First-principles data

compound & system & functional & remark & common logarithm of the fraction of sites occupied by the intact molecule at equilibrium at 250 °C, disregarding reactions \\
\hline
clean Cu(111) & H2O adsorbed on a full inhibitor layer of acetic acid (bound by AcOH → C2H3O2* + ½ H2; 6.7 per nm²), 1.48 nm² cell, gas at 10 Pa & transition-state theory on optB88-vdW//r²SCAN+rVV10 & r2SCAN+rVV10 missed its lab check on layers' densities and losses; includes a rearrangement of the surface & -10.4 \\